Simulation summary

DD-RSH-CAM gives boron substituting for oxygen in rhombohedral perovskite LaAlO3 a distance between B and its nearest neighbor O in the +5 charge state of 1.35 Å, an off-centre displacement of the B atom at charge +5 of 2.61 Å, a distance between B and its nearest neighbor O in the +3 charge state of 1.38 Å, an off-centre displacement of the B atom at charge +3 of 0.82 Å, a distance between B and its nearest neighbor O in the +2 charge state of 1.46 Å and an off-centre displacement of the B atom at charge +2 of 0.77 Å.